Relaxed structures from a DFT study of Mg on Hf's site near the interface of amorphous HfO2 on amorphous InGaZn4O7

They can include metastable forms and reference structures, such as a clean host or a free molecule. Learned potentials proposed many of the starting structures, and made any amorphous part.

A periodic cell (Ga11Hf39In11MgO157Zn44, charge -1, net moment 1 μB), relaxed in r2SCAN:
263
Lattice="11 0 0 0 11 0 0 0 26.5684" pbc="T T T"
O 4.387 8.583 0.115
O 2.941 6.445 0.637
O 10.949 7.089 0.562
In 1.472 2.51 0.809
O 6.758 8.942 0.916
O 9.701 9.47 0.91
Zn 0.125 10.779 1.032
Zn 7.327 7.082 1.112
O 6.158 5.524 1.32
Zn 5.892 1.764 1.413
O 1.275 4.465 1.442
Zn 2.844 8.344 1.415
O 1.847 9.948 1.419
O 5.16 10.948 1.517
In 7.968 10.487 1.592
O 10.847 1.566 2.009
Zn 4.408 6.003 1.959
Zn 3.308 0.038 2.114
Zn 10.152 7.902 2.185
O 7.791 1.42 2.312
O 2.616 1.844 2.443
Zn 5.513 9.117 2.499
O 5.401 3.2 2.589
O 8.883 4.109 2.68
Zn 6.908 4.343 2.699
Ga 9.288 2.344 2.767
O 8.406 7.235 2.785
O 4.204 7.784 2.865
Zn 1.454 5.154 3.191
O 3.437 5.392 3.589
O 7.016 9.934 3.582
Zn 0.976 1.817 3.688
In 3.723 3.188 3.725
O 0.1 6.486 3.652
O 10.241 9.153 3.919
O 3.952 10.58 3.987
In 9.021 5.697 4.123
Zn 5.751 0.203 4.393
O 1.7 3.502 4.418
O 9.944 1.864 4.508
Zn 8.188 8.687 4.466
O 7.068 4.869 4.626
Ga 3.585 7.015 4.606
O 2.168 8.346 4.556
Zn 10.125 10.928 4.708
Ga 0.389 7.934 4.77
O 5.009 2.042 5.035
O 1.243 0.284 5.075
Ga 2.717 10.021 5.157
Zn 6.35 3.344 5.474
O 8.256 7.188 5.671
O 5.024 7.366 5.706
Zn 1.029 4.676 5.89
O 10.026 4.947 5.859
Zn 9.543 3.051 6.098
Zn 6.502 6.133 6.096
O 8.86 10.375 6.078
O 2.363 6.085 6.199
O 5.968 10.818 6.395
Ga 1.161 1.344 6.625
O 0.079 7.928 6.58
O 7.746 2.405 6.721
Zn 4.663 1.307 6.779
Zn 5.291 8.94 6.824
Ga 7.656 0.486 6.916
O 0.45 2.996 6.916
O 5.315 4.475 6.868
O 3.261 9.473 6.873
In 9.44 6.564 7.327
Zn 10.177 9.573 7.345
O 2.834 1.109 7.36
Zn 3.693 5.327 7.448
Zn 1.992 7.682 7.536
O 0.039 0.332 7.687
O 7.582 5.542 7.958
In 6.539 3.672 8.431
O 6.24 8.332 8.431
O 5.195 2.02 8.529
Ga 2.669 10.465 8.463
O 7.677 0.267 8.729
Zn 0.615 3.881 8.713
O 10.636 5.547 8.728
O 9.346 8.404 8.715
O 3.462 6.89 8.753
O 1.426 9.127 8.817
O 2.572 4.164 8.882
Zn 3.291 2.388 9.229
Ga 0.229 0.946 9.43
Zn 5.761 0.514 9.591
In 6.728 6.488 9.619
O 4.192 10.25 9.598
Zn 4.551 8.304 9.686
O 2.039 0.812 9.787
In 7.683 9.356 9.825
O 10.675 2.611 9.851
O 5.329 4.928 10.029
In 10.878 8.951 10.251
Zn 8.279 1.392 10.398
O 7.348 3.146 10.404
In 3.266 5.54 10.415
O 10.08 10.904 10.358
Ga 10.294 5.908 10.48
O 8.441 6.106 10.869
O 0.565 7.135 10.959
O 6.261 8.045 10.963
O 6.934 0.033 11.092
O 3.988 2.192 11.083
Zn 5.545 3.384 11.377
In 3.349 0.084 11.511
O 3.765 7.334 11.545
O 8.983 8.872 11.495
Zn 8.439 4.271 11.646
O 10.473 4.569 11.746
Zn 10.796 2.633 11.835
O 1.6 9.912 11.892
Zn 2.041 8.046 12.006
O 2.397 4.707 12.163
Zn 9.393 10.656 12.228
O 9.075 1.634 12.268
Zn 8.213 7.396 12.507
O 4.754 9.868 12.541
Zn 2.707 2.695 12.58
Ga 5.159 8.062 12.603
Zn 6.41 10.845 12.953
O 0.997 1.829 13.081
Zn 0.66 5.44 13.122
O 5.15 4.03 13.179
O 3.723 1.025 13.474
O 6.458 7.014 13.461
O 8.197 4.125 13.566
O 1.435 7.259 13.637
Zn 1.03 10.913 13.561
O 6.527 1.647 13.792
Ga 8.26 2.29 13.845
Zn 3.485 4.985 13.787
O 9.502 6.714 13.836
O 10.234 10.02 13.845
Zn 6.489 5.058 14.084
Zn 10.722 8.147 14.224
O 7.207 9.588 14.255
O 2.954 3.236 14.608
O 4.48 8.36 14.618
Zn 4.068 10.376 14.61
Hf 4.795 2.291 14.736
O 0.052 4.386 14.672
Mg 1.07 2.739 14.994
O 2.087 10.042 14.991
O 9.273 1.461 15.119
Hf 9.396 5.287 15.306
Hf 2.524 7.887 15.323
O 3.156 5.973 15.389
Hf 8.777 10.332 15.371
Hf 6.563 7.86 15.51
O 7.332 5.931 15.653
O 5.293 3.902 15.96
O 0.61 7.839 16.029
O 4.802 0.741 16.053
O 8.481 8.367 16.137
O 8.327 3.776 16.201
O 0.785 1.392 16.363
O 7.625 0.423 16.633
O 10.328 10.003 16.574
O 5.337 6.558 16.972
O 5.88 9.107 16.977
Hf 1.326 10.474 16.97
O 2.215 3.49 17.078
Hf 3.654 4.91 17.053
O 9.835 6.033 17.145
O 2.906 8.792 17.13
Hf 8.9 2.071 17.159
Hf 6.752 4.675 17.374
Hf 10.169 8.037 17.438
Hf 5.895 0.078 17.686
O 10.311 3.504 18.085
Hf 4.479 7.973 18.154
Hf 1.002 2.238 18.345
O 7.352 2.795 18.272
O 2.15 0.609 18.359
O 10.134 0.965 18.38
O 3.061 6.28 18.419
O 4.999 4.269 18.482
O 0.452 9.333 18.596
O 7.717 5.822 18.759
O 8.819 8.627 18.935
O 4.726 9.891 18.953
O 7.427 0.193 19.112
O 5.134 1.499 19.202
Hf 9.628 5.112 19.171
O 2.271 3.768 19.281
O 0.293 6.794 19.3
Hf 9.308 10.589 19.614
O 5.627 7.426 19.815
Hf 4.209 3.215 20.033
Hf 1.831 5.655 20.124
Hf 7.214 1.978 20.316
Hf 7.671 7.647 20.273
O 8.664 3.619 20.372
Hf 1.071 8.769 20.391
O 0.626 1.959 20.461
Hf 4.358 10.969 20.559
O 2.699 7.537 20.749
O 2.419 10.261 20.692
O 10.952 4.665 20.75
O 8.96 1.109 20.892
O 8.976 6.368 20.951
O 10.862 10.307 21.042
O 5.896 3.408 21.093
O 3.354 1.674 21.162
O 3.558 4.93 21.213
O 8.341 9.485 21.314
O 6.143 0.519 21.461
Hf 10.059 2.721 21.511
Hf 4.698 7.348 21.668
Hf 1.58 0.756 21.818
O 4.747 9.412 21.861
O 10.961 7.913 22.045
O 6.725 7.93 22.154
O 1.403 5.852 22.343
Hf 10.195 5.866 22.487
O 5.731 5.852 22.65
O 7.797 2.496 22.692
Hf 6.629 9.995 22.679
O 10.829 1.11 22.944
O 1.681 3.116 22.871
Hf 9.939 9.832 22.881
Hf 6.511 4.028 22.982
Hf 2.899 4.545 23.133
O 1.47 9.681 23.056
O 10.286 3.894 23.191
O 3.608 7.343 23.385
Hf 1.57 7.651 23.434
O 8.27 5.446 23.461
O 4.603 3.419 23.618
O 8.299 10.841 23.57
O 2.396 0.906 23.774
O 8.875 8.206 23.776
Hf 7.113 7.05 24.095
O 5.715 0.572 24.256
Hf 0.487 2.432 24.477
O 10.979 6.698 24.49
O 6.095 8.876 24.495
Hf 7.742 1.468 24.633
O 2.469 5.646 24.815
O 10.711 9.713 24.837
Hf 4.053 1.821 24.85
Zn 9.108 4.109 24.893
O 7.152 3.541 24.991
Hf 1.808 10.388 25.022
O 9.522 2.071 25.122
O 5.606 6.086 25.259
O 2.113 8.366 25.281
O 2.367 2.912 25.508
Hf 3.914 7.124 25.458
O 10.964 4.096 25.719
Hf 9.851 8.072 25.655
O 3.648 10.988 25.788
O 8.179 6.99 25.922
O 0.811 0.885 26.051
Hf 5.558 10.154 26.053
O 7.269 0.371 26.327
Zn 5.884 4.365 26.276
O 5.047 2.587 26.397
Hf 1.084 5.635 26.363

A periodic cell (Ga11Hf39In11MgO157Zn44, charge -2), relaxed in r2SCAN:
263
Lattice="11 0 0 0 11 0 0 0 26.5684" pbc="T T T"
O 4.389 8.601 0.155
O 10.958 7.098 0.558
O 2.948 6.468 0.681
In 1.45 2.499 0.841
O 6.773 8.931 0.919
O 9.715 9.467 0.88
Zn 0.145 10.762 1.046
Zn 7.345 7.068 1.107
O 6.173 5.511 1.325
Zn 5.91 1.758 1.429
O 1.864 9.942 1.444
O 1.288 4.46 1.471
Zn 2.862 8.343 1.48
O 5.176 10.946 1.519
In 7.987 10.467 1.606
O 10.845 1.549 2.024
Zn 4.429 5.991 1.979
Zn 3.326 0.038 2.124
Zn 10.142 7.895 2.179
O 7.797 1.404 2.319
O 2.621 1.831 2.459
Zn 5.538 9.098 2.509
O 5.395 3.198 2.582
O 8.887 4.09 2.688
Zn 6.912 4.329 2.71
Ga 9.289 2.327 2.792
O 8.414 7.214 2.77
O 4.235 7.767 2.894
Zn 1.471 5.15 3.214
O 3.454 5.375 3.598
O 0.105 6.474 3.638
O 7.035 9.923 3.586
Zn 0.982 1.803 3.7
In 3.733 3.173 3.741
O 10.246 9.15 3.905
O 3.969 10.56 3.983
In 9.016 5.697 4.123
Zn 5.765 0.19 4.395
O 1.709 3.49 4.419
O 9.951 1.841 4.524
O 2.176 8.334 4.54
O 7.068 4.847 4.632
Ga 3.59 6.992 4.628
Zn 8.208 8.737 4.562
Ga 0.393 7.925 4.747
Zn 10.145 10.908 4.756
O 5.026 2.022 5.035
O 1.253 0.261 5.061
Ga 2.732 10.006 5.153
Zn 6.375 3.315 5.493
O 8.246 7.17 5.67
O 5.028 7.336 5.726
O 10.019 4.933 5.848
Zn 1.023 4.68 5.882
Zn 9.551 3.035 6.119
Zn 6.503 6.105 6.11
O 8.858 10.297 6.086
O 2.377 6.073 6.178
O 5.982 10.787 6.381
O 0.072 7.879 6.545
Ga 1.173 1.345 6.604
O 7.76 2.364 6.715
Zn 4.69 1.279 6.788
Zn 5.296 8.917 6.84
Ga 7.671 0.439 6.93
O 0.478 3.004 6.887
O 5.309 4.442 6.867
O 3.278 9.444 6.86
O 2.844 1.074 7.312
In 9.43 6.56 7.33
Zn 3.7 5.322 7.445
Zn 10.269 9.538 7.396
Zn 1.988 7.675 7.508
O 10.951 0.393 7.605
O 7.568 5.525 7.957
O 6.235 8.321 8.444
Ga 2.658 10.451 8.444
O 5.189 1.988 8.539
In 6.517 3.656 8.453
O 7.633 0.246 8.737
Zn 0.617 3.866 8.688
O 10.619 5.514 8.703
O 3.439 6.902 8.736
O 9.363 8.369 8.726
O 1.304 9.18 8.656
O 2.573 4.146 8.865
Zn 3.284 2.363 9.232
Ga 0.168 0.945 9.367
In 6.737 6.489 9.624
O 4.117 10.234 9.623
Zn 5.675 0.489 9.68
O 1.982 0.812 9.709
Zn 4.552 8.318 9.704
O 10.589 2.612 9.756
In 7.733 9.363 9.837
O 5.325 4.923 10.009
In 10.954 8.941 10.299
O 10.016 10.892 10.282
Zn 8.26 1.369 10.394
O 7.335 3.131 10.417
In 3.249 5.54 10.386
Ga 10.304 5.877 10.459
O 8.456 6.085 10.873
O 0.618 7.053 10.904
O 6.305 8.056 10.966
O 6.922 0.022 11.107
O 3.992 2.156 11.073
Zn 5.527 3.37 11.377
O 3.808 7.286 11.531
O 9.041 8.865 11.512
In 3.071 0.095 11.592
Zn 8.455 4.241 11.636
Zn 10.829 2.598 11.735
O 10.484 4.525 11.731
O 1.484 9.716 11.707
Zn 2.073 7.949 12.03
O 2.402 4.748 12.145
Zn 9.513 10.672 12.199
O 9.107 1.648 12.262
O 1.184 1.531 12.524
Zn 2.7 2.754 12.521
Zn 8.24 7.399 12.503
O 4.651 9.835 12.495
Ga 5.175 8.067 12.577
Zn 6.292 10.86 12.929
Zn 0.649 5.403 13.117
O 5.173 4.058 13.172
O 6.481 7.032 13.442
O 3.764 0.969 13.497
O 8.219 4.134 13.568
O 1.424 7.196 13.664
O 6.521 1.665 13.771
Ga 8.258 2.293 13.819
Zn 3.509 5.016 13.784
O 9.517 6.733 13.863
O 10.212 10.066 13.874
Zn 0.895 0.252 13.975
Zn 6.516 5.088 14.026
Zn 10.752 8.196 14.18
O 7.114 9.61 14.25
O 2.957 3.229 14.443
O 4.475 8.293 14.629
Zn 4.041 10.323 14.577
Hf 4.773 2.274 14.71
O 0.033 4.371 14.687
O 2.109 9.889 14.905
O 9.22 1.483 15.141
Mg 1.256 2.985 15.342
Hf 9.378 5.293 15.314
Hf 8.692 10.351 15.335
O 3.118 5.908 15.443
Hf 2.506 7.845 15.352
Hf 6.497 7.855 15.507
O 7.293 5.928 15.636
O 0.932 1.115 15.747
O 5.185 3.866 16.013
O 0.577 7.908 16.044
O 4.762 0.753 16.074
O 8.421 8.388 16.119
O 8.282 3.805 16.235
O 7.548 0.451 16.596
O 10.236 10.041 16.567
Hf 1.268 10.469 16.867
O 5.343 6.565 17.005
O 5.828 9.118 16.973
O 2.003 3.524 17.065
Hf 3.513 4.803 17.11
Hf 8.806 2.079 17.163
O 9.814 6.065 17.155
O 2.862 8.783 17.165
Hf 6.664 4.706 17.363
Hf 10.086 8.085 17.397
Hf 5.843 0.083 17.674
O 10.281 3.537 18.093
O 1.994 0.754 18.174
Hf 4.446 7.957 18.166
O 10.169 1.035 18.299
O 7.281 2.815 18.284
O 3.026 6.26 18.446
Hf 0.977 2.391 18.541
O 4.931 4.255 18.525
O 0.319 9.409 18.607
O 7.682 5.819 18.767
O 8.766 8.65 18.922
O 4.708 9.888 18.964
O 7.463 0.221 19.054
O 5.108 1.497 19.241
Hf 9.58 5.133 19.192
O 0.324 6.845 19.377
O 2.286 3.765 19.535
Hf 9.361 10.608 19.55
O 5.616 7.435 19.826
Hf 4.207 3.228 20.109
Hf 1.847 5.669 20.181
Hf 7.205 1.962 20.281
Hf 7.655 7.676 20.284
Hf 1.041 8.754 20.347
O 8.634 3.624 20.371
O 0.6 1.978 20.542
O 2.384 10.295 20.574
Hf 4.351 10.947 20.58
O 8.968 1.104 20.846
O 10.909 4.682 20.778
O 2.698 7.586 20.767
O 8.967 6.399 20.962
O 10.861 10.315 21.048
O 5.92 3.381 21.143
O 3.352 1.641 21.223
O 3.676 5.103 21.252
O 8.342 9.493 21.303
O 6.163 0.504 21.452
Hf 9.986 2.729 21.575
Hf 4.695 7.297 21.666
Hf 1.577 0.709 21.83
O 4.711 9.406 21.892
O 10.961 7.957 22.065
O 6.704 7.947 22.163
O 1.414 5.886 22.356
Hf 10.216 5.882 22.492
O 7.909 2.511 22.709
O 5.798 5.847 22.692
Hf 6.594 10.005 22.704
Hf 9.89 9.834 22.847
O 10.839 1.13 22.956
O 1.784 3.243 22.969
Hf 6.575 4.021 22.994
O 1.609 9.719 23.022
O 10.332 3.909 23.222
Hf 3.004 4.669 23.173
O 3.607 7.239 23.392
Hf 1.582 7.702 23.418
O 8.307 5.445 23.474
O 8.286 10.841 23.577
O 4.655 3.45 23.652
O 2.347 0.974 23.802
O 8.859 8.209 23.772
Hf 7.112 7.043 24.096
O 5.734 0.567 24.25
Hf 0.561 2.451 24.473
O 0.006 6.71 24.485
O 6.071 8.858 24.517
Hf 7.782 1.466 24.67
O 10.761 9.67 24.762
Hf 4.064 1.849 24.856
Zn 9.155 4.101 24.913
O 2.506 5.623 24.901
O 7.193 3.538 25.003
Hf 1.828 10.406 25.018
O 9.562 2.066 25.131
O 5.608 6.095 25.287
O 2.155 8.383 25.262
Hf 3.918 7.141 25.496
O 2.408 2.88 25.596
Hf 9.866 8.068 25.639
O 0.002 4.082 25.752
O 3.666 10.992 25.764
O 8.199 6.977 25.916
O 0.816 0.863 26.064
Hf 5.568 10.156 26.065
O 7.298 0.353 26.333
Zn 5.905 4.364 26.275
O 5.105 2.568 26.389
Hf 1.101 5.631 26.403

A periodic cell (Ga11Hf39In11MgO157Zn44, charge -2), relaxed in r2SCAN:
263
Lattice="11 0 0 0 11 0 0 0 26.5684" pbc="T T T"
O 4.388 8.622 0.157
O 10.959 7.111 0.555
O 2.952 6.485 0.68
In 1.45 2.507 0.846
O 6.778 8.951 0.909
O 9.717 9.484 0.873
Zn 7.346 7.086 1.105
Zn 0.154 10.771 1.052
O 6.175 5.529 1.326
Zn 5.911 1.777 1.422
O 1.298 4.472 1.472
Zn 2.861 8.359 1.475
O 1.86 9.953 1.495
O 5.174 10.965 1.522
In 7.991 10.487 1.598
O 10.848 1.561 2.03
Zn 4.428 6.004 1.976
Zn 3.329 0.053 2.141
Zn 10.146 7.91 2.173
O 7.796 1.418 2.33
O 2.622 1.848 2.47
Zn 5.545 9.117 2.498
O 5.397 3.216 2.582
O 8.893 4.103 2.687
Zn 6.917 4.345 2.707
Ga 9.293 2.34 2.796
O 8.417 7.23 2.771
O 4.246 7.784 2.89
Zn 1.473 5.162 3.217
O 3.455 5.399 3.61
O 0.109 6.486 3.633
O 7.044 9.934 3.58
Zn 0.985 1.821 3.71
In 3.737 3.193 3.744
O 10.253 9.162 3.897
O 3.985 10.57 3.995
In 9.024 5.708 4.123
Zn 5.784 0.22 4.375
O 1.716 3.512 4.43
O 9.959 1.855 4.528
Zn 8.216 8.738 4.548
O 7.077 4.856 4.631
Ga 3.617 7.021 4.617
O 2.186 8.336 4.554
Ga 0.397 7.937 4.74
Zn 10.151 10.918 4.753
O 5.03 2.038 5.032
O 1.258 0.268 5.065
Ga 2.741 10.015 5.157
Zn 6.378 3.328 5.489
O 8.252 7.177 5.668
O 5.05 7.353 5.719
O 10.033 4.946 5.847
Zn 1.036 4.694 5.903
Zn 9.561 3.052 6.121
Zn 6.514 6.111 6.115
O 8.872 10.308 6.087
O 2.393 6.084 6.243
O 6.012 10.816 6.364
O 0.069 7.877 6.533
Ga 1.172 1.35 6.611
O 7.77 2.383 6.72
Zn 4.692 1.278 6.779
Zn 5.359 8.959 6.764
Ga 7.696 0.458 6.937
O 0.483 3.01 6.894
O 5.32 4.462 6.869
O 3.311 9.447 6.855
O 2.847 1.078 7.308
In 9.438 6.564 7.331
Zn 10.282 9.537 7.389
Zn 3.7 5.291 7.489
Zn 2.002 7.668 7.508
O 10.961 0.39 7.615
O 7.582 5.516 7.959
In 6.537 3.64 8.439
O 6.336 8.332 8.361
Ga 2.659 10.451 8.43
O 5.198 1.991 8.52
O 1.317 9.162 8.63
O 7.671 0.263 8.743
Zn 0.628 3.858 8.705
O 10.611 5.497 8.713
O 9.388 8.362 8.724
O 3.466 6.921 8.848
O 2.591 4.141 8.861
Zn 3.288 2.352 9.235
Ga 0.175 0.925 9.384
Zn 4.633 8.379 9.496
In 6.733 6.455 9.623
O 4.135 10.247 9.581
Zn 5.65 0.54 9.727
O 1.991 0.791 9.712
O 10.61 2.594 9.767
In 7.724 9.356 9.798
O 5.324 4.885 9.995
In 10.971 8.902 10.289
O 10.051 10.844 10.3
Zn 8.253 1.354 10.403
O 7.339 3.116 10.41
In 3.268 5.499 10.437
Ga 10.284 5.845 10.47
O 8.43 6.087 10.886
O 0.595 7.021 10.933
O 6.07 7.996 10.873
O 4.032 2.091 11.055
O 6.903 10.985 11.102
Zn 5.541 3.34 11.377
O 8.963 8.844 11.489
In 3.064 0.049 11.596
O 1.552 9.601 11.643
Zn 10.841 2.581 11.747
Zn 8.421 4.231 11.651
O 10.425 4.495 11.743
O 2.268 4.596 12.059
O 3.755 6.835 12.099
Zn 2.095 7.858 12.068
Zn 9.469 10.637 12.191
O 9.104 1.625 12.255
O 1.187 1.459 12.5
Zn 2.706 2.694 12.524
Zn 8.264 7.382 12.538
O 4.607 9.759 12.468
Ga 5.135 7.997 12.584
Zn 6.236 10.828 12.925
O 5.175 4.057 13.146
Zn 0.619 5.367 13.121
O 6.509 7.058 13.441
O 3.786 0.945 13.487
O 8.196 4.125 13.582
Zn 3.496 5.13 13.603
O 6.509 1.655 13.739
O 1.366 7.167 13.705
Ga 8.245 2.28 13.808
O 9.519 6.72 13.881
O 10.197 10.052 13.86
Zn 0.861 0.254 13.999
Zn 6.495 5.096 14.035
Zn 10.742 8.192 14.217
O 7.101 9.631 14.261
O 2.98 3.27 14.409
Zn 4.033 10.335 14.621
Hf 4.775 2.305 14.688
O 0.017 4.345 14.699
O 4.487 8.336 14.698
O 2.09 9.885 14.894
O 9.215 1.486 15.135
Mg 1.291 2.998 15.336
Hf 9.372 5.283 15.326
Hf 8.684 10.362 15.335
O 3.139 5.914 15.379
Hf 2.506 7.842 15.351
Hf 6.489 7.87 15.515
O 7.287 5.938 15.64
O 0.945 1.129 15.751
O 5.215 3.875 15.996
O 4.762 0.777 16.071
O 0.589 7.925 16.08
O 8.423 8.4 16.117
O 8.274 3.81 16.247
O 7.544 0.464 16.599
O 10.239 10.054 16.56
Hf 1.27 10.468 16.871
Hf 3.531 4.828 17.047
O 5.332 6.574 17.004
O 5.847 9.126 17.004
O 2.027 3.538 17.062
Hf 8.801 2.085 17.166
O 9.808 6.076 17.159
O 2.86 8.805 17.165
Hf 6.663 4.718 17.37
Hf 10.079 8.098 17.402
Hf 5.837 0.099 17.674
O 10.286 3.551 18.095
O 1.99 0.763 18.175
Hf 4.436 7.972 18.168
O 10.165 1.049 18.3
O 7.283 2.829 18.293
O 3.014 6.259 18.41
Hf 0.983 2.406 18.534
O 4.921 4.267 18.504
O 0.307 9.431 18.614
O 7.68 5.839 18.773
O 8.761 8.67 18.924
O 4.692 9.908 18.963
O 7.46 0.238 19.056
O 5.106 1.513 19.24
Hf 9.579 5.146 19.192
O 0.319 6.865 19.376
O 2.273 3.771 19.547
Hf 9.359 10.625 19.552
O 5.614 7.45 19.822
Hf 4.202 3.247 20.092
Hf 1.854 5.688 20.155
Hf 7.201 1.978 20.285
Hf 7.65 7.688 20.279
Hf 1.04 8.769 20.345
O 8.631 3.642 20.375
O 0.594 1.991 20.538
O 2.38 10.312 20.573
Hf 4.346 10.966 20.579
O 2.714 7.606 20.721
O 10.908 4.698 20.776
O 8.966 1.12 20.851
O 8.969 6.419 20.959
O 5.912 3.401 21.137
O 10.859 10.332 21.051
O 3.346 1.66 21.218
O 3.676 5.127 21.237
O 8.337 9.51 21.307
O 6.158 0.52 21.454
Hf 9.987 2.744 21.572
Hf 4.689 7.318 21.66
Hf 1.574 0.726 21.824
O 4.708 9.424 21.89
O 10.958 7.979 22.068
O 6.701 7.961 22.159
O 1.417 5.919 22.343
Hf 10.22 5.896 22.48
O 7.899 2.526 22.708
O 5.783 5.865 22.696
Hf 6.59 10.018 22.701
Hf 9.879 9.853 22.843
O 10.838 1.149 22.957
O 1.784 3.277 22.978
Hf 6.568 4.041 22.987
O 1.625 9.734 23.018
O 10.329 3.926 23.221
Hf 3.007 4.702 23.161
O 3.594 7.261 23.385
Hf 1.569 7.721 23.429
O 8.3 5.464 23.465
O 8.279 10.86 23.581
O 4.65 3.471 23.651
O 2.344 1.001 23.798
O 8.848 8.232 23.776
Hf 7.108 7.059 24.093
O 5.728 0.587 24.255
Hf 0.559 2.473 24.471
O 10.999 6.723 24.485
O 6.06 8.875 24.516
Hf 7.777 1.489 24.666
O 10.765 9.677 24.75
Hf 4.058 1.873 24.854
Zn 9.151 4.124 24.908
O 2.504 5.647 24.898
O 7.188 3.56 24.999
Hf 1.827 10.428 25.006
O 9.558 2.085 25.129
O 5.604 6.117 25.29
O 2.153 8.406 25.27
Hf 3.917 7.165 25.491
O 2.401 2.896 25.604
Hf 9.862 8.081 25.635
O 3.659 0.012 25.765
O 10.996 4.101 25.753
O 8.199 6.986 25.914
O 0.814 0.872 26.066
Hf 5.563 10.178 26.061
O 7.289 0.382 26.338
Zn 5.902 4.386 26.272
O 5.099 2.591 26.389
Hf 1.102 5.642 26.403
